Calculated properties

compound & space group & functional & bulk modulus B$_0$ [GPa] \\
\hline
In$_3$Sc$_3$Se$_8$Ti & R$\bar{3}$m & BEEF-vdW & 33 \\